Relaxed structures from a DFT study of Mo on Al's site near the interface of amorphous Al2O3 on monolayer MoS2

They can include metastable forms and reference structures, such as a clean host or a free molecule. Learned potentials proposed many of the starting structures, and made any amorphous part.

A periodic cell (Al59H8Mo17O94S32, charge -1), relaxed in r2SCAN+rVV10:
210
Lattice="12.6898 0 0 0 10.9897 0 0 0 19.6064" pbc="T T T"
S 3.974 1.631 1.597
S 7.162 1.618 1.634
S 5.581 4.361 1.607
S 11.938 4.403 1.599
S 3.98 7.09 1.594
S 7.179 7.091 1.63
S 2.377 9.869 1.599
S 5.581 9.856 1.593
S 8.755 9.858 1.635
S 0.759 1.672 1.732
S 10.308 1.696 1.72
S 8.8 4.324 1.705
S 2.345 4.355 1.667
S 0.763 7.099 1.657
S 10.341 7.096 1.687
S 11.863 9.885 1.682
Mo 3.992 8.93 3.134
Mo 2.414 0.713 3.171
Mo 5.556 0.698 3.158
Mo 8.694 0.677 3.213
Mo 11.881 0.713 3.244
Mo 4.002 3.45 3.174
Mo 7.119 3.43 3.204
Mo 2.399 6.214 3.179
Mo 5.564 6.184 3.169
Mo 8.739 6.179 3.215
Mo 7.162 8.944 3.174
Mo 0.789 8.964 3.181
Mo 10.313 8.955 3.231
Mo 0.718 3.529 3.276
Mo 10.479 3.562 3.294
Mo 11.91 6.122 3.269
S 3.984 1.613 4.71
S 2.423 4.4 4.745
S 3.99 7.122 4.719
S 7.135 7.112 4.732
S 2.414 9.839 4.662
S 5.554 9.854 4.711
S 0.81 1.615 4.771
S 7.115 1.602 4.752
S 10.294 1.644 4.786
S 5.554 4.37 4.752
S 8.727 4.353 4.788
S 0.833 7.14 4.759
S 10.299 7.118 4.783
S 8.712 9.848 4.779
S 11.911 9.862 4.775
S 12.004 4.47 5.059
H 2.229 10.691 6.466
H 8.244 6.98 6.732
H 9.078 1.439 7.004
H 3.261 2.335 7.273
O 2.277 2.654 7.277
O 2.292 10.935 7.408
O 10.743 3.444 7.464
Mo 11.902 4.757 7.632
O 11.633 6.669 7.6
O 10.482 9.169 7.625
O 4.684 2.062 7.732
O 8.47 6.894 7.679
O 12.295 0.6 7.753
O 0.724 8.925 7.836
O 9.429 1.345 7.897
Al 1.284 1.335 8.032
O 6.643 4.549 8.034
O 3.86 4.819 8.043
O 1.103 5.419 7.987
Al 10.136 7.59 8.142
Al 11.186 1.9 8.227
Al 11.948 9.863 8.166
Al 2.221 4.099 8.322
Al 0.784 7.19 8.276
O 2.701 7.608 8.29
Al 5.232 3.619 8.358
Al 2.481 9.413 8.42
O 4.505 9.889 8.382
O 5.587 7.15 8.547
Al 5.084 0.611 8.623
Al 7.092 6.086 8.587
Al 3.934 6.443 8.707
O 0.26 2.809 8.839
O 6.74 1.038 9.091
Al 5.485 8.741 9.331
Al 8.439 1.356 9.386
O 2.153 1.149 9.57
O 11.47 4.891 9.732
O 10.015 7.271 9.849
O 0.166 7.344 9.947
O 10.776 1.947 9.961
O 2.457 3.774 10.034
O 11.925 9.916 9.96
O 9.269 0.05 10.23
O 5.136 3.401 10.151
O 6.828 9.341 10.244
O 2.089 9.695 10.181
O 7.521 6.214 10.302
O 4.713 0.607 10.414
Al 1.408 2.415 10.527
O 3.614 6.16 10.45
O 7.898 2.565 10.595
Al 11.542 3.402 10.648
Al 11.445 6.438 10.671
Al 11.116 0.273 10.812
Al 6.066 1.927 10.826
O 4.575 8.57 10.833
Al 2.991 0.222 10.878
Al 0.501 8.885 10.859
Al 3.856 4.442 11.029
Al 8.135 10.107 11.13
O 0.065 0.931 11.317
Al 8.84 7.183 11.295
Al 3.34 7.562 11.561
O 0.322 3.29 11.699
Al 5.51 9.936 11.733
Al 6.713 5.635 11.761
O 9.09 8.852 11.878
O 6.911 0.188 11.978
O 2.466 1.706 12.046
Al 8.681 3.143 12.035
O 10.379 3.621 11.991
O 10.159 6.288 12.054
O 1.688 7.952 12.065
O 5.178 4.982 12.248
O 12.471 5.731 12.183
O 11.993 8.46 12.284
O 3.8 10.39 12.341
O 2.755 4.369 12.535
O 10.563 10.843 12.501
O 5.726 2.299 12.59
O 7.563 4.331 12.652
O 7.631 6.819 12.714
Al 0.647 1.545 12.847
Al 0.89 4.448 13.004
Al 10.82 5.008 13.068
Al 0.401 7.186 13.076
Al 10.507 9.13 13.066
O 8.697 1.815 13.163
O 3.925 7.143 13.222
O 6.089 9.022 13.173
Al 6.943 1.266 13.594
Al 3.092 2.723 13.554
O 1.3 0.044 13.722
Al 10.197 1.072 13.683
Al 5.922 3.843 13.683
Al 3.04 10.809 13.809
Al 3.33 5.588 13.92
O 11.88 1.587 14.016
O 1.343 2.873 14.039
Al 7.973 5.758 14.085
O 1.487 5.868 14.061
O 12.064 4.377 14.247
Al 4.804 8.359 14.154
O 9.507 4.849 14.275
O 4.161 3.921 14.475
O 9.361 8.625 14.476
O 3.634 1.29 14.568
O 12.059 7.171 14.609
Al 7.374 9.155 14.746
O 6.738 2.634 14.783
O 6.42 5.282 14.755
O 11.576 9.764 14.841
O 6.841 10.917 14.777
O 3.549 9.487 14.877
Al 0.161 10.934 15.047
O 9.655 0.454 15.186
Al 12.455 2.839 15.322
O 5.921 8.271 15.495
Al 12.622 5.654 15.611
O 3.626 6.025 15.659
O 8.299 6.583 15.72
Al 9.939 7.173 15.787
Al 9.759 4.378 16.002
Al 12.436 8.363 15.955
Al 9.932 9.831 16.009
O 1.046 9.598 16.068
O 0.389 1.294 16.201
O 10.665 2.849 16.168
Al 3.969 1.429 16.323
O 10.872 5.712 16.336
O 0.534 4.12 16.435
Al 4.141 4.437 16.38
O 8.146 9.643 16.408
Al 2.764 9.546 16.463
Al 6.954 0.036 16.628
Al 6.86 2.768 16.553
Al 6.91 5.51 16.556
O 0.867 6.969 16.605
Al 9.726 1.424 16.657
O 3.17 2.942 16.712
O 8.178 4.146 16.732
O 10.801 8.372 16.739
O 5.613 1.319 16.832
O 5.721 4.098 16.981
Al 2.579 6.658 16.964
O 2.882 0.211 17.125
O 8.034 1.465 17.106
Al 5.452 8.099 17.185
O 3.523 8.176 17.29
O 10.478 0.026 17.433
Al 1.833 3.763 17.544
Al 1.245 0.808 17.652
O 6.153 6.643 17.651
O 5.845 9.801 17.681
O 2.812 5.163 17.841
H 11.252 10.862 18.013
O 1.38 2.369 18.544
H 5.452 10.192 18.471
O 0.256 10.706 18.517
H 0.331 10.401 19.425
H 1.059 2.338 19.476

A periodic cell (Al59H8Mo17O94S32, net moment 1 μB), relaxed in r2SCAN+rVV10:
210
Lattice="12.6898 0 0 0 10.9897 0 0 0 19.6064" pbc="T T T"
S 3.842 1.636 1.541
S 5.432 4.38 1.547
S 0.665 7.138 1.531
S 3.854 7.121 1.534
S 5.436 9.878 1.548
S 0.633 1.636 1.637
S 7.014 1.639 1.558
S 10.176 1.639 1.568
S 2.248 4.382 1.553
S 8.6 4.383 1.558
S 11.77 4.388 1.553
S 7.016 7.128 1.558
S 10.169 7.141 1.556
S 2.257 9.875 1.552
S 8.593 9.88 1.562
S 11.726 9.872 1.583
Mo 2.266 0.722 3.108
Mo 5.421 0.718 3.103
Mo 8.59 0.719 3.117
Mo 11.74 0.704 3.136
Mo 0.667 3.494 3.129
Mo 3.841 3.466 3.101
Mo 7.013 3.472 3.113
Mo 10.184 3.479 3.119
Mo 2.254 6.223 3.088
Mo 5.428 6.205 3.105
Mo 8.595 6.209 3.111
Mo 11.772 6.231 3.092
Mo 3.857 8.947 3.092
Mo 0.646 8.955 3.099
Mo 7.012 8.962 3.112
Mo 10.166 8.96 3.131
S 11.778 4.429 4.646
S 2.256 9.853 4.618
S 0.663 1.636 4.669
S 3.842 1.635 4.651
S 7.001 1.637 4.67
S 10.175 1.645 4.669
S 2.268 4.408 4.655
S 5.422 4.378 4.662
S 8.598 4.384 4.675
S 0.673 7.133 4.652
S 3.841 7.125 4.653
S 7.008 7.127 4.665
S 10.184 7.125 4.667
S 5.422 9.877 4.659
S 8.584 9.879 4.682
S 11.766 9.862 4.681
H 2.082 10.768 6.548
H 8.366 6.993 6.78
H 8.696 1.27 6.933
O 11.158 3.354 7.22
H 3.173 2.322 7.298
O 2.21 2.68 7.351
O 2.224 0.009 7.482
O 9.208 1.38 7.739
O 11.712 6.565 7.742
O 8.56 6.904 7.728
O 10.552 9.125 7.713
O 12.242 0.632 7.8
O 4.687 2.13 7.766
O 1.22 5.422 7.941
O 0.754 8.936 7.875
Al 10.929 1.817 7.985
O 6.75 4.589 8.027
O 4.008 4.904 7.992
Al 1.2 1.388 8.188
Mo 12.09 4.635 8.181
Al 10.248 7.524 8.223
Al 11.992 9.87 8.241
Al 2.422 4.182 8.28
Al 0.797 7.193 8.277
O 2.753 7.643 8.314
Al 5.346 3.658 8.375
O 4.522 9.96 8.402
Al 2.509 9.448 8.454
Al 7.162 6.123 8.623
O 5.667 7.212 8.562
Al 5.129 0.683 8.655
Al 4.02 6.509 8.728
O 6.783 1.118 9.133
O 0.311 2.844 9.154
Al 5.51 8.802 9.342
Al 8.524 1.429 9.434
O 2.106 1.183 9.687
O 10.525 1.967 9.717
O 10.11 7.206 9.932
O 2.659 3.886 9.993
O 11.479 4.744 9.981
O 0.237 7.292 9.99
O 12.006 9.948 10.045
O 5.265 3.487 10.178
O 2.111 9.721 10.219
O 9.249 10.984 10.22
O 7.575 6.221 10.346
O 6.838 9.375 10.275
O 4.726 0.701 10.424
O 3.729 6.206 10.474
Al 1.627 2.627 10.568
O 7.941 2.57 10.68
Al 11.677 2.99 10.724
Al 10.977 0.197 10.819
Al 11.518 6.412 10.816
O 4.589 8.623 10.838
Al 3.04 0.246 10.91
Al 6.126 1.962 10.859
Al 0.557 8.839 10.9
Al 4.003 4.51 11.08
Al 8.147 10.077 11.188
O 12.304 1.265 11.368
Al 8.911 7.134 11.354
Al 3.398 7.587 11.595
O 0.497 3.345 11.773
Al 6.796 5.625 11.813
Al 5.553 9.933 11.775
O 9.131 8.813 11.898
O 6.939 0.184 12.021
O 2.475 1.721 12.057
Al 8.757 3.116 12.108
O 10.495 3.451 12.067
O 10.196 6.188 12.125
O 1.741 7.965 12.109
O 5.259 5.013 12.327
O 12.547 5.732 12.256
O 12.015 8.399 12.301
O 3.853 10.427 12.359
O 10.527 10.788 12.546
O 5.757 2.308 12.63
O 2.855 4.366 12.557
O 7.635 4.315 12.702
Al 0.631 1.635 12.826
O 7.71 6.795 12.777
Al 0.984 4.473 13.085
Al 10.891 4.895 13.102
Al 0.473 7.178 13.142
Al 10.544 9.091 13.118
O 8.722 1.778 13.22
O 3.988 7.153 13.242
O 6.145 9.005 13.19
O 1.294 0.054 13.624
Al 6.977 1.248 13.635
Al 3.15 2.719 13.594
Al 10.239 1.058 13.717
Al 5.986 3.829 13.739
Al 3.044 10.799 13.813
Al 3.433 5.587 13.95
O 11.925 1.574 14.071
O 1.409 2.877 14.094
Al 8.057 5.71 14.132
O 1.591 5.882 14.101
Al 4.869 8.355 14.184
O 12.145 4.372 14.309
O 9.575 4.76 14.32
O 4.226 3.908 14.52
O 9.409 8.597 14.521
O 3.654 1.266 14.591
O 12.137 7.166 14.663
O 6.781 2.609 14.832
O 6.496 5.256 14.81
Al 7.442 9.135 14.786
O 11.626 9.75 14.846
O 6.899 10.892 14.815
O 3.596 9.48 14.87
Al 0.194 10.954 15.006
O 9.725 0.45 15.24
Al 12.522 2.832 15.38
O 5.986 8.253 15.52
Al 12.671 5.652 15.683
O 3.722 6.025 15.69
O 8.385 6.537 15.765
Al 10.004 7.167 15.843
Al 12.508 8.374 15.98
O 1.12 9.61 16.031
Al 9.823 4.359 16.059
Al 9.994 9.827 16.051
O 0.464 1.273 16.206
O 10.743 2.839 16.244
Al 4.036 1.412 16.34
Al 4.216 4.427 16.416
O 10.931 5.704 16.387
O 8.212 9.622 16.448
O 0.597 4.119 16.494
Al 2.829 9.531 16.462
Al 6.922 2.747 16.602
Al 6.982 5.487 16.605
Al 7.019 0.017 16.666
Al 9.792 1.415 16.711
O 3.246 2.925 16.742
O 0.939 6.975 16.653
O 8.244 4.118 16.793
O 10.876 8.375 16.776
O 5.674 1.297 16.867
O 5.788 4.082 17.035
Al 2.655 6.65 16.984
O 2.963 0.185 17.144
O 8.096 1.443 17.155
Al 5.521 8.085 17.212
O 3.592 8.173 17.306
O 10.541 0.011 17.485
Al 1.327 0.777 17.642
Al 1.914 3.747 17.569
O 6.23 6.636 17.691
O 5.916 9.785 17.713
O 2.891 5.152 17.861
H 11.299 10.831 18.076
H 5.449 10.205 18.445
O 1.458 2.337 18.544
O 0.351 10.685 18.541
H 0.609 10.208 19.332
H 1.035 2.301 19.43

A periodic cell (Al59H8Mo17O94S32, charge +2, net moment 1 μB), relaxed in r2SCAN+rVV10:
210
Lattice="12.6898 0 0 0 10.9897 0 0 0 19.6064" pbc="T T T"
S 3.652 1.825 1.5
S 6.821 1.825 1.501
S 9.985 1.822 1.511
S 2.053 4.571 1.509
S 5.236 4.572 1.494
S 8.402 4.575 1.495
S 11.581 4.578 1.492
S 0.479 7.333 1.485
S 3.659 7.315 1.495
S 6.818 7.325 1.508
S 9.976 7.337 1.499
S 2.078 10.063 1.522
S 5.242 10.064 1.512
S 8.4 10.068 1.517
S 11.541 10.065 1.534
S 0.438 1.827 1.586
Mo 11.578 6.421 3.036
Mo 2.07 0.915 3.067
Mo 5.236 0.912 3.061
Mo 8.398 0.912 3.07
Mo 11.556 0.9 3.089
Mo 0.469 3.678 3.083
Mo 3.652 3.658 3.057
Mo 6.819 3.657 3.059
Mo 9.991 3.669 3.055
Mo 2.065 6.412 3.051
Mo 5.236 6.396 3.061
Mo 8.403 6.402 3.057
Mo 3.663 9.139 3.064
Mo 0.461 9.151 3.061
Mo 6.822 9.152 3.077
Mo 9.979 9.153 3.086
S 0.471 1.829 4.635
S 3.656 1.826 4.61
S 6.812 1.831 4.625
S 9.982 1.843 4.619
S 2.071 4.589 4.619
S 5.235 4.566 4.619
S 8.404 4.572 4.618
S 11.57 4.621 4.588
S 0.474 7.319 4.609
S 3.651 7.31 4.62
S 6.818 7.311 4.625
S 9.994 7.311 4.617
S 2.062 10.053 4.587
S 5.233 10.072 4.627
S 8.397 10.075 4.642
S 11.574 10.057 4.641
H 2.18 10.775 6.576
H 8.512 6.809 6.761
H 8.958 0.534 7.111
O 11.392 3.384 7.147
H 3.242 2.263 7.332
O 2.264 2.62 7.376
O 2.301 10.973 7.522
O 9.299 1.221 7.692
O 4.74 2.08 7.746
O 8.652 6.787 7.72
O 11.729 6.431 7.777
O 10.651 9.062 7.77
O 12.273 0.633 7.851
Al 10.952 1.829 7.94
O 0.838 8.904 7.863
O 6.801 4.53 7.964
O 4.048 4.857 7.981
O 1.221 5.336 7.966
Al 1.244 1.349 8.211
Al 2.484 4.124 8.283
Mo 12.123 4.591 8.263
Al 0.921 7.165 8.275
Al 10.279 7.471 8.263
O 2.815 7.57 8.274
Al 12.084 9.839 8.276
Al 5.405 3.61 8.357
Al 2.651 9.4 8.436
O 4.612 9.893 8.414
O 5.725 7.134 8.536
Al 5.218 0.639 8.644
Al 7.213 6.052 8.601
Al 4.099 6.46 8.719
O 6.876 1.087 9.144
O 0.343 2.884 9.176
Al 5.715 8.757 9.293
Al 8.648 1.506 9.44
O 10.399 2.36 9.518
O 7.305 9.158 9.721
O 1.999 1.12 9.767
O 2.709 3.851 9.995
O 11.62 4.823 9.998
O 10.183 7.129 9.961
O 0.362 7.254 9.963
O 12.167 9.878 10.088
O 5.33 3.489 10.169
O 2.291 9.63 10.209
O 9.428 0.097 10.312
O 7.634 6.069 10.328
O 4.71 0.77 10.366
O 3.811 6.206 10.477
Al 1.664 2.627 10.611
O 7.954 2.539 10.72
Al 11.609 2.96 10.743
Al 6.171 1.926 10.832
Al 3.093 0.238 10.907
Al 11.63 6.565 10.947
O 4.902 8.598 10.889
Al 0.734 8.766 10.886
Al 8.189 9.992 10.933
Al 11.059 10.888 11.019
Al 4.046 4.479 11.083
Al 8.9 7.043 11.312
O 12.087 1.261 11.397
Al 3.555 7.609 11.593
O 0.477 3.26 11.787
Al 6.829 5.492 11.797
O 9.114 8.749 11.785
O 6.96 10.948 11.878
O 10.475 3.552 12.033
Al 5.554 9.858 12.023
O 2.475 1.663 12.075
Al 8.794 3.04 12.149
O 1.859 7.952 12.126
O 12.062 8.216 12.184
O 12.621 5.688 12.267
O 10.266 6.332 12.257
O 5.282 4.923 12.354
O 3.866 10.379 12.37
O 2.881 4.278 12.541
O 5.875 2.171 12.631
O 7.653 4.221 12.745
O 7.718 6.7 12.741
O 10.679 10.489 12.708
Al 0.591 1.583 12.836
Al 10.468 8.741 13.013
Al 1.006 4.413 13.1
Al 10.905 4.917 13.134
O 8.826 1.607 13.157
Al 0.613 7.113 13.17
O 4.07 7.094 13.235
O 6.18 8.895 13.338
Al 3.141 2.646 13.619
O 1.285 10.969 13.628
Al 7.083 1.17 13.655
Al 10.297 0.846 13.769
Al 6.039 3.734 13.759
Al 3.038 10.705 13.842
Al 3.513 5.508 13.917
O 11.93 1.519 14.099
O 1.405 2.825 14.098
O 1.68 5.818 14.085
Al 8.059 5.666 14.15
O 12.169 4.361 14.318
O 9.581 4.721 14.329
Al 4.908 8.198 14.323
O 4.263 3.818 14.512
O 9.471 8.434 14.512
O 3.651 1.182 14.599
O 12.28 7.197 14.663
O 6.884 2.535 14.836
O 6.507 5.187 14.83
Al 7.497 9.047 14.844
O 6.991 10.816 14.819
O 3.636 9.394 14.895
O 11.686 9.77 15.127
Al 0.269 10.922 15.089
O 9.74 0.409 15.321
Al 12.534 2.806 15.399
O 6.048 8.186 15.636
Al 0.007 5.645 15.706
O 3.802 5.994 15.661
O 8.365 6.483 15.802
Al 9.964 7.154 15.921
Al 12.552 8.362 16.047
Al 9.85 4.325 16.062
O 1.216 9.579 16.126
O 0.544 1.273 16.231
Al 10.1 9.818 16.173
Al 4.082 1.357 16.34
O 10.784 2.816 16.278
Al 4.258 4.377 16.415
O 10.948 5.694 16.357
O 0.622 4.101 16.497
Al 2.923 9.482 16.517
O 8.295 9.544 16.471
Al 6.968 2.681 16.616
Al 7.007 5.419 16.642
O 3.281 2.867 16.721
O 0.992 6.932 16.694
Al 7.089 10.941 16.689
O 5.723 1.22 16.841
Al 9.824 1.403 16.767
O 8.283 4.06 16.814
O 10.897 8.298 16.866
O 5.821 4.003 17.043
Al 2.719 6.604 16.966
O 3.042 0.139 17.198
O 8.126 1.39 17.21
Al 5.596 8.02 17.323
O 3.667 8.111 17.354
Al 1.956 3.704 17.538
O 10.549 0.018 17.607
Al 1.401 0.746 17.661
O 2.966 5.093 17.821
O 6.273 6.544 17.776
O 6.012 9.733 17.789
H 11.368 10.884 18.13
H 5.512 10.194 18.474
O 1.534 2.316 18.556
O 0.354 10.768 18.621
H 0.599 9.99 19.122
H 0.981 2.321 19.365

A periodic cell (Al59H8Mo17O94S32, charge +3), relaxed in r2SCAN+rVV10:
210
Lattice="12.6898 0 0 0 10.9897 0 0 0 19.6064" pbc="T T T"
S 3.805 1.7 1.52
S 6.983 1.7 1.535
S 2.211 4.446 1.533
S 5.397 4.444 1.524
S 8.563 4.446 1.536
S 11.734 4.452 1.532
S 0.627 7.205 1.517
S 3.817 7.185 1.516
S 6.979 7.194 1.54
S 10.132 7.208 1.538
S 2.222 9.938 1.536
S 5.4 9.937 1.534
S 0.596 1.697 1.616
S 10.142 1.697 1.553
S 8.558 9.943 1.551
S 11.692 9.937 1.571
Mo 2.227 0.786 3.091
Mo 5.391 0.784 3.084
Mo 8.555 0.783 3.108
Mo 11.715 0.772 3.125
Mo 3.808 3.532 3.082
Mo 6.976 3.53 3.095
Mo 10.149 3.541 3.099
Mo 0.632 3.551 3.111
Mo 2.22 6.287 3.075
Mo 5.391 6.269 3.089
Mo 8.561 6.273 3.096
Mo 11.733 6.295 3.077
Mo 0.616 9.023 3.09
Mo 3.817 9.012 3.079
Mo 6.977 9.025 3.104
Mo 10.133 9.025 3.123
S 3.813 1.698 4.629
S 5.387 4.44 4.649
S 2.231 4.471 4.641
S 11.74 4.489 4.625
S 0.634 7.195 4.643
S 3.805 7.188 4.642
S 2.224 9.922 4.609
S 5.384 9.944 4.648
S 0.633 1.701 4.663
S 6.962 1.701 4.657
S 10.146 1.711 4.662
S 8.559 4.445 4.66
S 6.972 7.187 4.654
S 10.146 7.186 4.655
S 8.547 9.944 4.677
S 11.733 9.929 4.674
H 2.322 10.815 6.521
H 8.316 7.048 6.796
H 8.809 0.776 7.016
H 3.359 2.348 7.246
O 11.236 3.439 7.247
O 2.37 2.671 7.264
O 2.365 0.033 7.473
O 9.254 1.268 7.712
O 4.794 2.124 7.708
O 11.282 6.211 7.71
O 8.519 6.964 7.743
O 10.719 9.078 7.733
O 12.311 0.69 7.823
Al 10.926 1.807 7.931
O 1.123 5.484 7.938
O 0.905 8.942 7.853
O 6.751 4.608 7.977
O 3.959 4.893 7.971
Al 1.314 1.427 8.081
Mo 12.027 4.685 8.243
Al 12.14 9.877 8.244
Al 5.353 3.68 8.336
Al 2.353 4.144 8.268
Al 10.133 7.587 8.285
O 2.913 7.655 8.329
Al 1.154 7.275 8.376
Al 2.736 9.501 8.437
O 4.638 9.937 8.431
Al 5.212 0.691 8.632
Al 7.184 6.105 8.647
O 5.721 7.185 8.568
Al 4.131 6.463 8.737
O 0.543 3.122 8.882
O 6.856 1.069 9.171
Al 5.723 8.794 9.339
Al 8.604 1.484 9.453
O 10.454 2.268 9.556
O 1.951 1.195 9.697
O 7.309 9.126 9.85
O 11.492 4.758 9.922
O 0.295 7.311 9.915
O 2.702 3.916 9.979
O 10.149 7.229 9.979
O 12.154 9.922 10.058
O 5.309 3.547 10.154
O 2.267 9.71 10.187
O 9.38 0.087 10.312
O 4.656 0.858 10.335
O 7.62 6.119 10.368
O 3.795 6.24 10.484
Al 1.652 2.69 10.562
O 7.932 2.577 10.694
Al 6.125 1.985 10.816
Al 11.504 2.94 10.839
Al 3.051 0.312 10.883
O 4.858 8.645 10.903
Al 0.714 8.838 10.872
Al 11.565 6.729 11.02
Al 8.182 10.006 11.044
Al 11.032 10.935 10.971
Al 4.023 4.513 11.079
O 12.114 1.281 11.357
Al 8.86 7.127 11.382
Al 3.534 7.635 11.596
O 0.419 3.331 11.679
Al 6.784 5.559 11.824
O 9.148 8.802 11.911
O 6.92 10.977 11.931
O 2.409 1.707 12.029
O 10.398 3.545 12.078
O 1.825 7.99 12.083
Al 5.509 9.89 12.051
Al 8.697 3.081 12.158
O 12.597 5.742 12.198
O 10.213 6.299 12.218
O 12.026 8.271 12.182
O 5.234 4.973 12.364
O 3.83 10.453 12.352
O 2.84 4.292 12.516
O 5.825 2.221 12.613
O 10.635 10.625 12.663
Al 0.574 1.596 12.804
O 7.591 4.273 12.757
O 7.669 6.758 12.785
Al 0.957 4.451 13.043
Al 10.824 4.942 13.149
Al 0.597 7.129 13.148
O 8.733 1.663 13.174
O 4.015 7.124 13.237
Al 10.541 8.931 13.197
O 6.112 8.917 13.363
O 1.237 0.003 13.584
Al 3.094 2.684 13.599
Al 10.226 0.944 13.745
Al 6.999 1.197 13.661
Al 5.979 3.775 13.767
Al 2.99 10.737 13.825
Al 3.473 5.529 13.905
O 11.878 1.563 14.046
O 1.341 2.853 14.035
O 1.644 5.842 14.035
Al 7.99 5.713 14.188
O 12.117 4.389 14.275
O 9.513 4.769 14.349
Al 4.835 8.219 14.344
O 4.202 3.85 14.504
O 3.592 1.219 14.579
O 12.216 7.168 14.614
O 9.39 8.494 14.58
O 6.8 2.565 14.84
O 6.437 5.224 14.846
O 6.909 10.85 14.836
Al 7.408 9.081 14.866
O 3.551 9.416 14.878
O 11.613 9.689 14.877
Al 0.176 10.906 15.014
O 9.708 0.407 15.28
Al 12.468 2.813 15.36
Al 12.62 5.642 15.688
O 3.735 6.02 15.653
O 5.967 8.218 15.659
O 8.29 6.514 15.843
Al 9.89 7.166 15.959
Al 12.495 8.339 15.984
Al 9.774 4.34 16.078
O 1.102 9.59 16.052
Al 9.99 9.807 16.119
O 0.439 1.253 16.177
O 10.708 2.825 16.233
Al 4.008 1.381 16.331
Al 4.184 4.403 16.418
O 10.884 5.708 16.368
O 0.553 4.101 16.458
Al 2.811 9.503 16.492
O 8.206 9.583 16.495
Al 6.897 2.707 16.621
O 0.921 6.937 16.65
Al 9.768 1.4 16.739
O 3.203 2.891 16.703
Al 6.922 5.446 16.67
Al 7.002 10.971 16.708
O 8.206 4.087 16.826
O 10.871 8.344 16.816
O 5.647 1.254 16.854
O 5.745 4.027 17.049
Al 2.645 6.623 16.954
O 2.94 0.161 17.15
O 8.072 1.411 17.185
O 3.564 8.143 17.34
Al 5.501 8.052 17.343
O 10.529 0.003 17.524
Al 1.877 3.722 17.524
Al 1.3 0.764 17.623
O 2.881 5.113 17.807
O 6.17 6.571 17.79
O 5.917 9.765 17.8
H 11.299 10.835 18.107
O 1.424 2.33 18.516
H 5.438 10.219 18.504
O 0.315 10.722 18.573
H 0.613 10.078 19.216
H 0.959 2.311 19.378
